compound	symmetry	functional	density [g cm⁻³]	mean nearest-neighbour distance [Å]	lattice parameter a [Å]	b lattice parameter [Å]	unit-cell edge length c [Å]	avg. NN distance at the Si site (11 neighbors) [Å]
FeCdSi5	Ama2	r²SCAN	4.698	2.371	7.125	7.503	8.163	2.799